Simulation summary

compound  symmetry  theory  formation energy from the elements [eV atom⁻¹]
In3SbS4  P-1  r²SCAN+rVV10  -0.6